Computed values

Within PET-OMAD-S (machine-learned potential), SbNb2PO10 in Pm is found to have a V/N of 13.9 Å^3/atom.